Relaxed structures from a DFT study of SiH2I2 adsorbed on α-cristobalite SiO2(101) with 4.9 F per nm²

They can include metastable forms and reference structures, such as a clean host or a free molecule. Learned potentials proposed many of the starting structures, and made any amorphous part.

A slab (F8H10I2O56Si33), relaxed in r2SCAN+rVV10 with the first 40 atoms held:
109
Lattice="12.8567 0 0 -2.0524 12.6918 0 0 0 29" pbc="T T F"
H 7.08 2.814 5
H 3.353 5.987 5
H -0.375 9.16 5
H 8.755 12.333 5
H 1.73 0.184 5.474
H 10.859 3.357 5.474
H 7.132 6.53 5.474
H 3.405 9.703 5.474
O 5.86 1.102 6.332
O 2.133 4.275 6.332
O 11.262 7.448 6.332
O 7.535 10.621 6.332
Si 6.589 2.542 6.355
Si 2.862 5.715 6.355
Si -0.866 8.888 6.355
Si 8.264 12.061 6.355
Si 2.254 0.294 6.843
O 9.267 0.518 6.773
Si 11.383 3.467 6.843
O 5.539 3.691 6.773
Si 7.656 6.64 6.843
O 1.812 6.864 6.773
Si 3.929 9.813 6.843
O 10.941 10.037 6.773
O 0 2.816 6.898
O 9.129 5.989 6.898
O 5.402 9.162 6.898
O 1.675 12.335 6.898
Si 5.232 0.017 7.345
O 2.383 1.84 7.29
Si 1.505 3.19 7.345
O 11.512 5.013 7.29
Si 10.634 6.363 7.345
O 7.785 8.186 7.29
Si 6.907 9.536 7.345
O 4.058 11.358 7.29
O 7.806 2.577 7.414
O 4.078 5.75 7.414
O 0.351 8.923 7.414
O 9.48 12.096 7.414
Si 9.104 1.718 7.845
Si 5.377 4.892 7.844
Si 1.649 8.064 7.846
Si 10.778 11.238 7.845
O 10.408 2.673 7.866
O 6.68 5.847 7.865
O 2.953 9.019 7.865
O -0.775 12.192 7.866
O 5.267 0.644 8.832
O 1.532 3.817 8.835
O 10.667 6.991 8.834
O 6.932 10.168 8.834
O 8.9 1.127 9.332
O 5.179 4.295 9.328
O 1.449 7.472 9.332
O 10.574 10.643 9.33
Si 4.697 0.372 10.315
O 0.222 2.109 10.313
Si 0.972 3.541 10.322
O 9.359 5.275 10.301
Si 10.104 6.71 10.319
O 5.628 8.452 10.301
Si 6.371 9.887 10.32
O 1.897 11.631 10.307
O 3.653 1.536 10.706
O -0.069 4.703 10.73
O 9.058 7.867 10.728
O 5.328 11.043 10.742
Si 9.502 1.279 10.825
Si 5.777 4.448 10.821
Si 2.049 7.63 10.826
Si -1.68 10.797 10.823
O 10.971 0.615 10.898
O 7.25 3.796 10.909
O 3.518 6.97 10.907
O -0.21 10.136 10.899
O 9.65 2.832 11.243
O 5.916 6.004 11.236
O 2.194 9.185 11.238
O -1.537 12.35 11.24
Si 12.48 0.994 11.309
Si 8.762 4.169 11.309
Si 5.03 7.343 11.307
Si 1.299 10.518 11.307
O 5.904 0.404 11.385
O 2.179 3.573 11.39
O 11.307 6.742 11.393
O 7.583 9.915 11.386
O 8.514 0.506 11.832
Si 3.487 2.724 11.79
O 4.787 3.669 11.82
Si -0.234 5.905 11.796
O 1.057 6.861 11.833
Si 8.892 9.072 11.791
O 10.189 10.021 11.83
Si 5.16 12.255 11.798
F 12.523 1.566 12.773
F 8.83 4.761 12.765
F 5.104 7.933 12.763
F 1.344 11.092 12.769
F 3.279 2.089 13.206
F -0.424 5.315 13.236
F 8.688 8.478 13.227
F 4.956 11.678 13.241
H 6.524 5.666 13.955
I 3.444 5.3 14.81
I 6.496 2.582 14.885
Si 5.85 4.933 15.042
H 6.252 5.423 16.373
